According to r²SCAN+rVV10, the reaction O-H* + Sn(dmamp)2 → O-Sn(dmamp)* + Hdmamp (first ligand exchange; dmamp = 1-dimethylamino-2-methyl-2-propoxo) on hydroxylated rutile SnO2(110), with 4.7 terminal OH and 4.7 bridging OH per nm² (1.29 nm² cell) (remark: crowded by its periodic images; sensitive to the slab's thickness) has a H-O distance at the transition state (a bond that the reaction forms) of 1.19 Å, a Sn-O distance at the transition state (a bond that the reaction forms) of 2.08 Å, a O-H distance at the transition state (a bond that the reaction breaks) of 1.25 Å, a Sn-O distance at the transition state (a bond that the reaction breaks) of 2.35 Å, a Sn-N distance at the transition state (a bond that the reaction breaks) of 2.31 Å and a lower bound on the transition state's imaginary frequency of 879 cm-1.